Compound  Case  Theory  Minimum adsorbate–surface C–Ru distance [Å]  Minimum adsorbate–surface H–Ru distance [Å]  Longest C-H bond length in the adsorbate [Å]
CH$_{3}$ adsorbed on the (10$\bar{1}$5) face of ruthenium with an existing adlayer of 1.8 EtCp/nm²  in-plane cell area 1.69 nm²  rev-vdW-DF2  2.16  2.00  1.15